* BiInS3 (space group R3c): r²SCAN (remark: doubtful: it includes the strain energy of another functional's geometry) ΔH_f -0.58 eV/atom
* NbRuIrCo (space group Pmmm): LAK ΔH_f -0.22 eV/atom
* Li2AgBi (space group Fm-3m): PET-OMat-S (machine-learned potential) ΔH_f -0.33 eV/atom
* ordered Zr0.5Ti0.5O2 (space group P21212): MS2 (remark: doubtful: it includes the strain energy of another functional's geometry) ΔH_f -3.40 eV/atom; vs measured: ZrTiO4 (Pbcn): formation enthalpy = -2024.1 kJ/mol (298 K)
* NaZn2Al2 (space group I4/mmm): GGA-PBEsol ΔH_f 0.14 eV/atom
* RuPC (space group Pmm2): GGA-PBEsol (remark: doubtful: it includes the strain energy of another functional's geometry) ΔH_f 0.54 eV/atom
* PtCu5 (space group C2/m): GGA-PBEsol (remark: doubtful: it includes the strain energy of another functional's geometry) ΔH_f -0.05 eV/atom
* K2AgMnF6 (space group Fm-3m): LAK (remark: doubtful: it includes the strain energy of another functional's geometry) ΔH_f -2.78 eV/atom
* ordered Ga0.75Al0.25N (space group P3m1): SevenNet-l3i5 (machine-learned potential) ΔH_f -0.74 eV/atom
* Ge2BiGaSe5 (space group P3m1): LDA ΔH_f -0.30 eV/atom
* FeTaS4 (space group Cmmm): LDA (remark: doubtful: it includes the strain energy of another functional's geometry) ΔH_f -0.78 eV/atom
* ordered ScIn0.5Ga0.5O3 (space group P-3m1): MACE-MPA-0 (machine-learned potential) ΔH_f -2.63 eV/atom